LDA on r2SCAN+rVV10 geometries gives a free-standing (001) film of 6 cation layers cut from monoclinic (P21/c) ZrO2 (2×1 cell, bare, doped with 2 Ga for Zr and 1 O vacancy per 54 Å² cell, dopants in the middle layers) (remark: not checked against measurements; the doped film is only metastable) an energy of solution per Ga ion, β-Ga2O3 taken up, monoclinic ZrO2 given off of 0.961 eV per Ga and an absolute value of the change in the vacuum potential jump on dopant incorporation of 0.06 eV.
one-shot HSE06 on r2SCAN+rVV10 orbitals and geometries gives a free-standing (10-10) film of 6 cation layers cut from wurtzite (P63mc) ZnO (2×1 cell, bare, doped with 1 Ga for Zn and 1 N for O per 34 Å² cell, dopants in the middle layers) (remark: not checked against measurements) a solution energy (taking up β-Ga2O3 and NH3 and giving off wurtzite ZnO and H2O) of 1.330 eV per Ga.